Ca2Pt4Ga3As in P-4m2
functional: r2SCAN
average Ca Bader charge: 1.46 e
average Pt Bader charge: -1.11 e
average Ga Bader charge: 0.53 e
average As Bader charge: -0.09 e

Zr2Ni3 in Cmce
functional: r2SCAN
average Zr Bader charge: 1.44 e
average Ni Bader charge: -0.96 e

C4H4N2OS in P21/c
functional: r²SCAN+rVV10
average C Bader charge: 0.67 e
average H Bader charge: 0.33 e
average O Bader charge: -1.25 e
average N Bader charge: -1.34 e
average S Bader charge: -0.04 e

CaVSb₃ in No. 57
functional: r²SCAN+rVV10
average Ca Bader charge: 1.40 e
average V Bader charge: 0.89 e
average Sb Bader charge: -0.76 e

C₈H₁₁N₅O₄ in No. 2
functional: r²SCAN+rVV10
average C Bader charge: 0.99 e
average H Bader charge: 0.34 e
average O Bader charge: -1.25 e
average N Bader charge: -1.33 e

NbMn₂Rh₃ in No. 65
functional: r2SCAN
average Nb Bader charge: 1.40 e
average Mn Bader charge: 0.77 e
average Rh Bader charge: -0.98 e

HfFe4Ir in F-43m
functional: r2SCAN
average Hf Bader charge: 1.67 e
average Fe Bader charge: -0.09 e
average Ir Bader charge: -1.31 e

La₂AgCuO₂S₂ in No. 115
functional: r2SCAN
average Ag Bader charge: 0.27 e
average La Bader charge: 2.06 e
average Cu Bader charge: 0.44 e
average O Bader charge: -1.34 e
average S Bader charge: -1.08 e

HfTaIr₂ in No. 123
functional: r2SCAN
average Hf Bader charge: 1.65 e
average Ta Bader charge: 1.40 e
average Ir Bader charge: -1.53 e

Re4Ge7 in P-4c2
functional: r2SCAN
average Re Bader charge: -0.14 e
average Ge Bader charge: 0.08 e

Ni₃VSe₃S in No. 160
functional: r2SCAN
average Ni Bader charge: 0.39 e
average V Bader charge: 1.32 e
average Se Bader charge: -0.58 e
average S Bader charge: -0.76 e

PbInF₄ in No. 2
functional: r2SCAN
average Pb Bader charge: 1.60 e
average In Bader charge: 1.58 e
average F Bader charge: -0.80 e

Rb₂ReOCl₅ in No. 107
functional: r²SCAN+rVV10
average Rb Bader charge: 0.88 e
average Re Bader charge: 2.10 e
average O Bader charge: -0.78 e
average Cl Bader charge: -0.61 e

La₆CrGe₂S₁₄ in No. 1
functional: r2SCAN
average La Bader charge: 1.95 e
average Cr Bader charge: 1.19 e
average Ge Bader charge: 1.44 e
average S Bader charge: -1.13 e

DyP₅ in No. 11
functional: r2SCAN
average Dy Bader charge: 1.81 e
average P Bader charge: -0.36 e

LaPdGa in No. 189
functional: r2SCAN
average La Bader charge: 1.41 e
average Pd Bader charge: -1.17 e
average Ga Bader charge: -0.24 e